DFT results

We ran SCAN+rVV10 on Ba1 Br2 Cl2 In2 [C2/m] and found that its electron effective mass is 0.54 electron masses.
When MgCd4Se5 [I-4m2] is calculated with BEEF-vdW, the hole mass (harmonic mean over directions) is 0.248 m_e, the shear modulus (Hill average) is 14.49 GPa, the Young's modulus (Hill average) is 39.00 GPa, the elastic constant C11 is 66.26 GPa and the elastic constant C12 is 24.35 GPa.
We ran GGA-PBEsol on ordered TiSi<sub>0.75</sub>Ge<sub>0.25</sub> [C2/m] and found that its density of states within about 0.2 eV of the Fermi level is 0.572 states/eV per atom.
When Al3 Sc3 Si2 Zn1 [P-62m] is calculated with TPSS, the density of states within about 0.2 eV of the Fermi level is 0.523 states/eV per atom.
We ran optB88-vdW on ordered Hf<sub>1.5</sub>Ti<sub>0.5</sub>Rh [P4mm] and found that its density of states within about 0.2 eV of the Fermi level is 0.705 states/eV per atom.
We ran GGA-PBEsol on Al1 As4 Au1 Ga2 [I-42m] and found that its calculated band gap is 0.0 eV.
We ran GGA-PBEsol on Al4 Cu1 Ir2 Ni1 [C222] (remark: without LO-TO splitting) and found that its highest zone-center phonon is 506 cm⁻¹.
We ran PET-OMat-S (machine-learned potential) on Ta2Se3 [P21/m] (-3% biaxial strain in the (010) plane) and found that its lowest optical phonon at the zone centre (negative if imaginary) is 70.43 cm⁻¹.
We ran GW (G0W0 from PBEsol) on B2 RhAl [Pm-3m] (-3% biaxial strain in the (110) plane) and found that its density of states within about 0.2 eV of the Fermi level is 0.239 states/eV per atom and its mean Fermi velocity is 5.541 10⁵ m/s.
We ran OFR2 on Cu3 Ta1 Ti4 [P4/mmm] and found that its density of states within about 0.2 eV of the Fermi level is 1.219 states/eV per atom.
We ran PET-OMat-S (machine-learned potential) on ordered Mg<sub>0.5</sub>Hg<sub>0.5</sub>Te [R3m] and found that its mean lattice thermal conductivity at 300 K is 2.051 W/(m K), its lattice thermal conductivity across the c axis at 300 K is 2.222 W/(m K), its lattice thermal conductivity along the c axis at 300 K is 1.711 W/(m K) and its mean lattice thermal conductivity at 300 K with a single isotope of each element is 2.067 W/(m K).
We ran SevenNet-l3i5 (machine-learned potential) on Ir1 O4 Ta1 [I4<sub>1</sub>md] and found that its elastic constant C44 is 68.02 GPa, its Poisson's ratio (Hill average) is 0.368, its longitudinal speed of sound in a polycrystal is 5.764 km/s, its transverse speed of sound in a polycrystal is 2.631 km/s and its elastic Debye temperature is 389.1 K.